Computed values

With r²SCAN+rVV10 with HSE06 band edges, we obtain for a Cl dopant on an O site in O1-NiO2 (space group P-3m1) an unpaired-electron count n_unp at a net charge of +1 of 0.00, an unpaired-electron count n_unp at a net charge of 0 of 1 and an unpaired-electron count n_unp at a net charge of -1 of 2. Calculations on a N dopant on an O site in NaI3O8 (space group P-4) (site 4h at 0.09 0.73 0.14) with r²SCAN with HSE06 band edges (remark: further charges may be stable) yield an unpaired-electron count n_unp at a net charge of +3 of 0.00, an unpaired-electron count n_unp at a net charge of +2 of 1 and an unpaired-electron count n_unp at a net charge of -1 of 0.00. Calculations on antisite Be on the Al sublattice in BeAl2SiN4 (space group I-42m) with r²SCAN with HSE06 band edges (remark: further charges may be stable) yield an unpaired-electron count n_unp at a net charge of 0 of 1 and an unpaired-electron count n_unp at a net charge of -1 of 0.00. Calculations on interstitial In in ScInTe3 (space group Cmc2_1) with r²SCAN+rVV10 with HSE06 band edges (remark: further charges may be stable) yield an unpaired-electron count n_unp at a net charge of +2 of 1 and an unpaired-electron count n_unp at a net charge of +1 of 0.00. With r²SCAN with HSE06 band edges, we obtain for interstitial O in KBePO4 (space group Pna2_1) an unpaired-electron count n_unp at a net charge of +1 of 1, an unpaired-electron count n_unp at a net charge of 0 of 0.00, an unpaired-electron count n_unp at a net charge of -1 of 1 and an unpaired-electron count n_unp at a net charge of -2 of 0.00. With r²SCAN+rVV10 with HSE06 band edges, we obtain for Ag on Ga's site in Ag2Ga2Te3Se (space group C2) an unpaired-electron count n_unp at a net charge of -1 of 1 and an unpaired-electron count n_unp at a net charge of -2 of 0.00. Calculations on interstitial Si in α-GeTe (space group R3m) with r²SCAN+rVV10 with HSE06 band edges (remark: further charges may be stable) yield an unpaired-electron count n_unp at a net charge of +4 of 0.00, an unpaired-electron count n_unp at a net charge of +1 of 1 and an unpaired-electron count n_unp at a net charge of 0 of 2. With r²SCAN+rVV10 with HSE06 band edges, we obtain for a Pt-site vacancy in 1T-PtS2 (space group P-3m1) an unpaired-electron count n_unp at a net charge of +2 of 0.00, an unpaired-electron count n_unp at a net charge of 0 of 0.00, an unpaired-electron count n_unp at a net charge of -1 of 1 and an unpaired-electron count n_unp at a net charge of -2 of 0.00.